DFT results

At the r2SCAN with HSE06 band edges level, the interface between W3Pd and a-SiO2 (remark: a learned potential made the glass; doubtful) shows a p-SBH of 4.98 eV.

At the r2SCAN+rVV10 with HSE06 band edges level, the NiAl(111)/CrGeTe3(0001) contact (remark: this method failed a lab check: a barrier's change between two metals on one substrate) shows a p-SBH of 0.435 eV.

According to r2SCAN+rVV10 with HSE06 band edges, the NbSe2/ML BiOCl contact (remark: this method failed a lab check: a barrier's change between two contacts, against spectra) has a p-SBH of 2.46 eV.

According to r2SCAN+rVV10 with HSE06 band edges, monolayer Bi2Te3 on Au(100) (remark: this method failed a lab check: a barrier's change between two contacts, against spectra) has a p-SBH of 1.23 eV.

At the r2SCAN with HSE06 band edges level, the interface between AuW and a-HfO2 (remark: a learned potential made the glass; doubtful) shows a p-SBH of 3.38 eV.

According to r2SCAN with HSE06 band edges, Tc on amorphous HfO2 (remark: a learned potential made the glass; doubtful) has a p-SBH of 3.83 eV.

According to r2SCAN with HSE06 band edges, the interface between InTc and a-Al2O3 (remark: a learned potential made the glass; doubtful) has a p-SBH of 4.27 eV.

At the r2SCAN with HSE06 band edges level, the interface between Ti3Lu and a-HfO2 (remark: a learned potential made the glass; doubtful) shows a p-SBH of 4.51 eV.

According to r2SCAN with HSE06 band edges, Ir3Ga on amorphous HfSiO4 (remark: a learned potential made the glass; doubtful) has a p-SBH of 4.04 eV.

At the r2SCAN with HSE06 band edges level, the interface between Cu3Ru and a-SiO2 (remark: a learned potential made the glass; doubtful) shows a p-SBH of 5.12 eV.

According to r2SCAN with HSE06 band edges, the interface between Fe3Tc and a-ZrO2 (remark: a learned potential made the glass; doubtful) has a p-SBH of 3.55 eV.

At the r2SCAN with HSE06 band edges level, the interface between RuTi and a-ZrO2 (remark: a learned potential made the glass; doubtful) shows a p-SBH of 4.02 eV.